a free-standing (0001) film of 6 cation layers cut from wurtzite (P63mc) AlN (2×2 cell, with 2 × (F⁻ added on the positive face and H⁺ added on the negative face) per 33 Å² cell) was studied in r²SCAN+rVV10 (remark: not checked against measurements; sensitive to the arrangement of H), where its ΔE_vac (P+ surface minus P− surface) equals 0.48 eV.